Cs$_{2}$BaMn$_{4}$P$_{4}$ in No. 139 was studied in r2SCAN+rVV10, where its magnetic moment equals 0.00 μ_B/atom.

RbW$_{4}$O$_{12}$ in No. 229 was studied in DFT-r2SCAN, where its magnetic moment equals 0.00 μ_B/atom.

BaMn2P2 in I4/mmm was studied in DFT-r2SCAN, where its magnetic moment equals 0.00 μ_B/atom.

CoGaTaS$_{5}$ in No. 164 was studied in r2SCAN+rVV10 (remark: the magnetic order is undecided), where its magnetic moment equals 0.15 μ_B/atom.

LaV3SiBi in Amm2 was studied in DFT-r2SCAN (remark: the magnetic order is undecided), where its magnetic moment equals 0.13 μ_B/atom.

Within DFT-r2SCAN, FeCo4Al3 in P4/mmm (remark: the magnetic order is undecided) is found to have a magnetic moment of 0.68 μ_B/atom.

Within DFT-r2SCAN, Ba$_{2}$WS$_{5}$ in No. 19 is found to have a magnetic moment of 0.00 μ_B/atom.

Au2GeSiP2 in P1 was studied in r2SCAN+rVV10, where its magnetic moment equals 0.00 μ_B/atom.